HSE06 run on β′-MoO3 [P21/c], Y substituting for Mo (site 2 of 2), 1 in 8 (remark: doubtful) finished: total spin moment per cell = 3 μB